Computed values

compound	system	theory	remark	result
reaction Mo(PhEt)2* → Mo(cyclo[C(CHCH3)CHCHCHCHCH])(PhEt)* + H* on Mo(110) precovered with 9.1 NH per nm²	1.75 nm² cell, PhEt: ethylbenzene	rev-vdW-DF2	this method missed its lab check on clean surfaces' barriers; the program warned about an electronic state; the layer rearranges into a higher form than its reference, and a lower one may exist	barrier height from the adsorbed reactant to the transition state 0.49 eV
reaction Si(CH3)2(OC(CF3)(CHC(CF3)(O)))* → hfac* + Si(CH3)2* on Ru(0001)	hfac: hexafluoroacetylacetonate	r²SCAN+rVV10//rev-vdW-DF2	the same calculation in rev-vdW-DF2 missed its lab check	barrier height from the adsorbed reactant to the transition state 0.44 eV
Rh(211): cyclo[CH(O)CHCHCHCHCH]* → cyclo[CCHCH(O)CHCHCH]* + H*	-	r²SCAN+rVV10//rev-vdW-DF2	the same calculation in rev-vdW-DF2 missed its lab check; the slab's lower magnetic state isn't used	barrier height from the adsorbed reactant to the transition state 0.91 eV
reaction CNH2* → NH2* + C* on Si-terminated hexagonal MoSi2(10-11)	-	r²SCAN+rVV10//rev-vdW-DF2	the same calculation in rev-vdW-DF2 missed its lab check	barrier height from the adsorbed reactant to the transition state 1.37 eV
*SiH₂F → *SiHF + *H over Ir(211)	-	r²SCAN+rVV10//rev-vdW-DF2	the same calculation in rev-vdW-DF2 missed its lab check; a pose with a barely broken bond is lower; the saddle is mainly another motion than the bond's breaking	barrier height from the adsorbed reactant to the transition state 0.15 eV
reaction cyclo[CH(Si)CHCHCHCH]* → (Cp)* + Si* on Si-terminated C49-TiSi2(021) (axes a < c < b)	-	RPBE//rev-vdW-DF2	-	barrier height from the adsorbed reactant to the transition state 0.84 eV
NH₃(ads) → NH₂(ads) + H(ads) on CoSi₂(110) with mixed Co/Si termination	-	rev-vdW-DF2	this method missed its lab check	barrier height from the adsorbed reactant to the transition state 1.01 eV; transition-state level on the energy profile, with the gas-phase reactant as zero -0.02 eV